DFT results

r2SCAN+rVV10 predicts that zincblende HgTe has a reflectance (450 nm) of 33 %, a reflectance (550 nm) of 38 %, a reflectance (633 nm) of 42 % and a reflectance (650 nm) of 42 %.
r2SCAN predicts that Cu4Au2Al (space group I4/mmm) has a reflectance (450 nm) of 51 %, a reflectance (550 nm) of 61 %, a reflectance (633 nm) of 71 % and a reflectance (650 nm) of 73 %.
r2SCAN predicts that Ni2PtSi (space group Fmmm) has a reflectance (450 nm) of 55 %, a reflectance (550 nm) of 60 %, a reflectance (633 nm) of 63 % and a reflectance (650 nm) of 63 %.
r2SCAN predicts that Ag8Al3 (space group C2/m) has a reflectance (450 nm) of 62 %, a reflectance (550 nm) of 69 %, a reflectance (633 nm) of 72 % and a reflectance (650 nm) of 73 %.